Simulation summary

hydroxylated α-cristobalite SiO2(101) with 4.9 single silanols per nm², reaction O-AlMe2* + H2O + H2O → O-AlMe(OH)* + CH4 + H2O (co-reactant's ligand exchange; following O-H* + AlMe3 → O-AlMe2* + CH4; the grafted Al is bonded to one O and one OH of the surface), 1.63 nm² surface cell
functional: ωB97M-V//r2SCAN+rVV10
remark: r2SCAN+rVV10 missed its lab check on barriers; other bonds change too
energy barrier measured from the adsorbed state: 0.71 eV

Si(100)-2×1:H, with a single H on every dimer atom, reaction Si-H* + HfCp2Cl2 → Si-Cl* + HfH(C5H5)2Cl (HfCp2Cl2 = dichlorobis(cyclopentadienyl)hafnium), 1.18 nm² supercell
functional: optB88-vdW//r2SCAN+rVV10
remark: r2SCAN+rVV10 missed its lab check on barriers
reaction barrier from the adsorbed state: 1.31 eV
transition-state energy relative to the separated reactants: 0.57 eV